At the r2SCAN-D4//ωB97X-D3(BJ) level, the reaction TiF4(g) + Si2Cl6(g) → Ti(SiCl3)F3(g) + SiCl3F(g) (remark: not checked against measurements; a far lower saddle may exist) shows an activation enthalpy at 298 K (from separated reactants, singlet path) of 183.1 kJ/mol.
According to ωB97M-V/SMD//B3LYP-D4, intermediate 2 of the aqueous Si(NH2)2F-NHSiH3 + H2PO4⁻ reaction (silicon nitride cluster model, Si–N cleavage) (3 further explicit waters, etchant at 1 mol/L, associative path; at this point: adduct) has a Si-N Wiberg bond order (bond to the leaving group) of 0.46, an intrinsic atomic orbital charge on the central Si of 1.83 e, an intrinsic atomic orbital charge on the leaving N of -0.94 e and a Si-O Wiberg bond order (new bond) of 0.68.
At the r2SCAN+rVV10 level, the reaction BuCCH → C6H9* + H* (by C-H scission; BuCCH = 1-hexyne) on bare Mo(110) (1.12 nm² cell) (remark: not checked against measurements) shows a reaction energy (from the separated reactants to the adsorbed products) of -4.71 eV.
According to r2SCAN, oxygen interstitial defect in a-Ga-Zn-O, Ga/Zn = 1/2 (site with a peroxide configuration at q = 0, one O bonded to two Zn (1.92, 2.08 Å), the other to Ga (1.88 Å) and Zn (2.03 Å), E_F at the CBM, referenced to ½O2) (remark: a learned potential made the glass; not checked against measurements, and a related check on crystals missed; a single hole may be bound too weakly; one site in one model) has a formation energy (charge -1) of -0.42 eV.